PBEsol + Landauer transport gives S at the Σ9 (111)/(-1-15)[1-10] asymmetric tilt grain boundary in fcc Cu (substituting for Cu, 1.0 solute atoms per nm²) (remark: the same calculation in r2SCAN missed its lab check on pure metals' clean boundaries; a lower structure may exist; may not be converged) a specific resistance added to the clean boundary's of 0.126 fΩ m², a specific resistance of 0.270 fΩ m², a mean electron reflection probability (incident from the (111) grain) of 22.7 %, a mean electron reflection probability (incident from the (-1-15) grain) of 23.9 % and a Landauer conductance per area of 0.8623 ×10¹⁵ S/m².

r²SCAN + Landauer transport gives O at the asymmetric 86° grain boundary (8 -9 1 5)/(4 -3 -1 -15) in hcp Ru (lowest arrangement found, 1.93 solute atoms per nm²) (remark: this method missed its lab check on pure metals' clean boundaries; the solute changed the boundary's structure) a specific resistance added to the clean boundary's of 0.026 fΩ m², a specific resistance of 0.840 fΩ m², a mean electron reflection probability (incident from the (8 -9 1 5) grain) of 55.0 %, a mean electron reflection probability (incident from the (4 -3 -1 -15) grain) of 60.8 % and a Landauer conductance per area of 0.6901 ×10¹⁵ S/m².

PBEsol + Landauer transport predicts that Al at the Σ5 symmetric tilt GB in bcc Mo with boundary plane (310) and tilt axis [001] (substituting for Mo, 1.27 solute atoms per nm²) (remark: the same calculation in r2SCAN missed its lab check on pure metals' clean boundaries; may not be converged) has a specific resistance added to the clean boundary's of 0.141 fΩ m², a specific resistance of 0.778 fΩ m², a mean electron reflection probability of 49.6 % and a Landauer conductance per area of 0.6376 ×10¹⁵ S/m².

PBEsol + Landauer transport gives RuAl (CsCl structure) Σ3 (111)[1-10] STGB containing Cu substituted for Ru (1.62 solute atoms per nm²) (remark: the same calculation in r2SCAN missed its lab check on pure metals' clean boundaries; the solute hardly binds there; the solute's site lies off the boundary plane; the functionals differ widely on the added resistance; may not be converged) a specific resistance added to the clean boundary's of 0.16 fΩ m², a specific resistance of 1.66 fΩ m², a mean electron reflection probability of 69.7 % and a Landauer conductance per area of 0.4207 ×10¹⁵ S/m².

r²SCAN + Landauer transport predicts that Si on the Ni site at the (111) twin boundary in MnP-type NiSi (2.63 solute atoms per nm²) (remark: this method missed its lab check on pure metals' clean boundaries; may not be converged) has a specific resistance added to the clean boundary's of 0.13 fΩ m², a specific resistance of 1.69 fΩ m², a mean electron reflection probability of 50.8 % and a Landauer conductance per area of 0.3012 ×10¹⁵ S/m².

r²SCAN + Landauer transport gives Cl substituting for Sc at the Σ3 (112)[1-10] symmetric tilt grain boundary in L12 Al3Sc (0.61 solute atoms per nm²) (remark: this method missed its lab check on pure metals' clean boundaries; may not be converged) a specific resistance added to the clean boundary's of 0.060 fΩ m², a specific resistance of 1.84 fΩ m², a mean electron reflection probability of 50.8 % and a Landauer conductance per area of 0.2765 ×10¹⁵ S/m².

PBEsol + Landauer transport predicts that Al at the Σ9 (221)[1-10] symmetric tilt grain boundary in fcc Ir (substituting for Ir, 2.25 solute atoms per nm²) (remark: the same calculation in r2SCAN missed its lab check on pure metals' clean boundaries; may not be converged) has a specific resistance added to the clean boundary's of 0.179 fΩ m², a specific resistance of 0.789 fΩ m², a mean electron reflection probability of 61.0 % and a Landauer conductance per area of 0.7723 ×10¹⁵ S/m².

r²SCAN + Landauer transport gives NiAl (CsCl structure) Σ3 (111)[1-10] STGB containing Si substituted for Ni (3.52 solute atoms per nm²) (remark: this method missed its lab check on pure metals' clean boundaries; may not be converged) a specific resistance added to the clean boundary's of 0.38 fΩ m², a specific resistance of 1.08 fΩ m², a mean electron reflection probability of 53.9 % and a Landauer conductance per area of 0.4991 ×10¹⁵ S/m².

LAK + Landauer transport predicts that interstitial C at the 31° (-5 -3 4)/(-3 2 1) asymmetric grain boundary in θ-CuAl2 (site ranked 86 of 95 from the most stable by a learned potential, 0.91 solute atoms per nm²) (remark: the same calculation in r2SCAN missed its lab check on pure metals' clean boundaries) has a specific resistance added to the clean boundary's of 0.086 fΩ m², a specific resistance of 1.12 fΩ m², a mean electron reflection probability (incident from the (-5 -3 4) grain) of 51.7 %, a mean electron reflection probability (incident from the (-3 2 1) grain) of 50.2 % and a Landauer conductance per area of 0.4553 ×10¹⁵ S/m².

LAK + Landauer transport gives interstitial O solute atom at the Σ27 asymmetric grain boundary of bcc W, (1 -4 1)/(-11 -4 5), 35.4° (site ranked 12 of 88 from the most stable by a learned potential, 0.78 solute atoms per nm²) (remark: the same calculation in r2SCAN missed its lab check on pure metals' clean boundaries) a specific resistance added to the clean boundary's of -0.060 fΩ m², a specific resistance of 1.60 fΩ m², a mean electron reflection probability (incident from the (1 -4 1) grain) of 55.3 %, a mean electron reflection probability (incident from the (-11 -4 5) grain) of 53.6 % and a Landauer conductance per area of 0.3412 ×10¹⁵ S/m².

LDA + Landauer transport predicts that Mn at the Σ11 (113)[1-10] symmetric tilt grain boundary in fcc Rh (substituting for Rh, 1.19 solute atoms per nm²) (remark: the same calculation in r2SCAN missed its lab check on pure metals' clean boundaries; what a magnetic solute adds depends strongly on the functional; may not be converged) has a specific resistance added to the clean boundary's of 0.026 fΩ m², a specific resistance of 0.227 fΩ m², a mean electron reflection probability of 34.8 % and a Landauer conductance per area of 1.534 ×10¹⁵ S/m².

LAK + Landauer transport gives C substituting for Si at the (131) twin boundary in C54 TiSi2 (1.37 solute atoms per nm², with a the shortest axis and c the longest) (remark: the same calculation in r2SCAN missed its lab check on pure metals' clean boundaries; may not be converged) a specific resistance added to the clean boundary's of -0.21 fΩ m², a specific resistance of 1.70 fΩ m², a mean electron reflection probability of 51.6 % and a Landauer conductance per area of 0.3037 ×10¹⁵ S/m².

r²SCAN + Landauer transport gives interstitial H at the Σ3 (112)[1-10] symmetric tilt grain boundary in fluorite CoSi2 (2.89 solute atoms per nm²) (remark: this method missed its lab check on pure metals' clean boundaries; the solute changed the boundary's structure; may not be converged) a specific resistance added to the clean boundary's of -0.62 fΩ m², a specific resistance of 1.09 fΩ m², a mean electron reflection probability of 46.8 % and a Landauer conductance per area of 0.4315 ×10¹⁵ S/m².